Q: What does DFT (r2SCAN) give for monoclinic SrCuSn4 (P21/m)?
A: The ε_2 at 0.5 eV excluding the intraband (Drude) term is 73, the ε_2 at 0.75 eV excluding the intraband (Drude) term is 53, the ε_2 at 1 eV excluding the intraband (Drude) term is 46, the ε_2 at 1.25 eV excluding the intraband (Drude) term is 39, the ε_2 at 1.5 eV excluding the intraband (Drude) term is 38 and the ε_2 at 2 eV excluding the intraband (Drude) term is 27.

Task: estimate the DFT (r2SCAN) result for monoclinic La8RhGa2 (C2/m).
Answer: ε_2 at 0.5 eV excluding the intraband (Drude) term 91, ε_2 at 0.75 eV excluding the intraband (Drude) term 54, ε_2 at 1 eV excluding the intraband (Drude) term 44, ε_2 at 1.25 eV excluding the intraband (Drude) term 39, ε_2 at 1.5 eV excluding the intraband (Drude) term 35 and ε_2 at 2 eV excluding the intraband (Drude) term 25

Task: estimate the DFT (r2SCAN) result for tetragonal Ir3Pd (I4/mmm).
Answer: ε_2 at 0.5 eV excluding the intraband (Drude) term 154, ε_2 at 0.75 eV excluding the intraband (Drude) term 131, ε_2 at 1 eV excluding the intraband (Drude) term 122, ε_2 at 1.25 eV excluding the intraband (Drude) term 80, ε_2 at 1.5 eV excluding the intraband (Drude) term 54 and ε_2 at 2 eV excluding the intraband (Drude) term 34

Q: What does DFT (r2SCAN) give for rhombohedral ZrNi4Ga2Al (R-3m)?
A: The ε_2 at 0.5 eV excluding the intraband (Drude) term is 112, the ε_2 at 0.75 eV excluding the intraband (Drude) term is 42, the ε_2 at 1 eV excluding the intraband (Drude) term is 29, the ε_2 at 1.25 eV excluding the intraband (Drude) term is 17, the ε_2 at 1.5 eV excluding the intraband (Drude) term is 13 and the ε_2 at 2 eV excluding the intraband (Drude) term is 15.

Task: estimate the DFT (r2SCAN) result for tetragonal BaCrS2 (P4/nmm).
Answer: ε_2 at 3 eV excluding the intraband (Drude) term 2.7 and ε_2 at 5 eV excluding the intraband (Drude) term 5.7

Q: What does DFT (r2SCAN) give for rhombohedral Ba3RhPt6B2 (R-3m)?
A: The ε_2 at 0.5 eV excluding the intraband (Drude) term is 38, the ε_2 at 0.75 eV excluding the intraband (Drude) term is 40, the ε_2 at 1 eV excluding the intraband (Drude) term is 55, the ε_2 at 1.25 eV excluding the intraband (Drude) term is 31, the ε_2 at 1.5 eV excluding the intraband (Drude) term is 22 and the ε_2 at 2 eV excluding the intraband (Drude) term is 16.

Task: estimate the DFT (r2SCAN) result for Y6Zn5Sn (Cmmm).
Answer: ε_2 at 3 eV excluding the intraband (Drude) term 13 and ε_2 at 5 eV excluding the intraband (Drude) term 5.1

Q: What does DFT (r2SCAN) give for YMgAgIn (F-43m)?
A: The ε_2 at 3 eV excluding the intraband (Drude) term is 18 and the ε_2 at 5 eV excluding the intraband (Drude) term is 5.4.

Task: estimate the DFT (r2SCAN) result for tetragonal TbNi2Ge2 (I4/mmm).
Answer: ε_2 at 0.5 eV excluding the intraband (Drude) term 56, ε_2 at 0.75 eV excluding the intraband (Drude) term 31, ε_2 at 1 eV excluding the intraband (Drude) term 19, ε_2 at 1.25 eV excluding the intraband (Drude) term 12, ε_2 at 1.5 eV excluding the intraband (Drude) term 11 and ε_2 at 2 eV excluding the intraband (Drude) term 8.9

Q: What does DFT (r2SCAN) give for Ti6SnBi2 (P-62m)?
A: The ε_2 at 0.5 eV excluding the intraband (Drude) term is 54, the ε_2 at 0.75 eV excluding the intraband (Drude) term is 50, the ε_2 at 1 eV excluding the intraband (Drude) term is 41, the ε_2 at 1.25 eV excluding the intraband (Drude) term is 39, the ε_2 at 1.5 eV excluding the intraband (Drude) term is 32 and the ε_2 at 2 eV excluding the intraband (Drude) term is 13.

Task: estimate the DFT (r2SCAN) result for tetragonal BaIrAl6 (P4/mmm).
Answer: ε_2 at 3 eV excluding the intraband (Drude) term 15 and ε_2 at 5 eV excluding the intraband (Drude) term 6.3

Q: What does DFT (r2SCAN) give for orthorhombic PrNiGe (Pnma)?
A: The ε_2 at 0.5 eV excluding the intraband (Drude) term is 36, the ε_2 at 0.75 eV excluding the intraband (Drude) term is 23, the ε_2 at 1 eV excluding the intraband (Drude) term is 20, the ε_2 at 1.25 eV excluding the intraband (Drude) term is 22, the ε_2 at 1.5 eV excluding the intraband (Drude) term is 17 and the ε_2 at 2 eV excluding the intraband (Drude) term is 15.

Task: estimate the DFT (r2SCAN) result for LaSc2Ge4 (Immm).
Answer: ε_2 at 3 eV excluding the intraband (Drude) term 17 and ε_2 at 5 eV excluding the intraband (Drude) term 10

Q: What does r2SCAN+rVV10 give for cubic La3PI3 (I4132)?
A: The ε_2 at 0.5 eV excluding the intraband (Drude) term is 30, the ε_2 at 0.75 eV excluding the intraband (Drude) term is 14, the ε_2 at 1 eV excluding the intraband (Drude) term is 18, the ε_2 at 1.25 eV excluding the intraband (Drude) term is 11, the ε_2 at 1.5 eV excluding the intraband (Drude) term is 6.3 and the ε_2 at 2 eV excluding the intraband (Drude) term is 2.5.

Q: What does DFT (r2SCAN) give for orthorhombic Sc6AuAl5 (Cmmm)?
A: The ε_2 at 0.5 eV excluding the intraband (Drude) term is 34, the ε_2 at 0.75 eV excluding the intraband (Drude) term is 24, the ε_2 at 1 eV excluding the intraband (Drude) term is 29, the ε_2 at 1.25 eV excluding the intraband (Drude) term is 28, the ε_2 at 1.5 eV excluding the intraband (Drude) term is 29 and the ε_2 at 2 eV excluding the intraband (Drude) term is 23.

Q: What does r2SCAN+rVV10 give for hexagonal Tl5Ca3Cl12 (P-62m)?
A: The ε_2 at 0.5 eV excluding the intraband (Drude) term is 4.7, the ε_2 at 0.75 eV excluding the intraband (Drude) term is 0.94, the ε_2 at 1 eV excluding the intraband (Drude) term is 0.23, the ε_2 at 1.25 eV excluding the intraband (Drude) term is 0.35, the ε_2 at 1.5 eV excluding the intraband (Drude) term is 0.60 and the ε_2 at 2 eV excluding the intraband (Drude) term is 0.44.